First-principles data

monoclinic WTe<sub>4</sub>Cl<sub>6</sub> (space group No. 15) / DFT-HSE06 / calculated smallest direct gap: 0.82 eV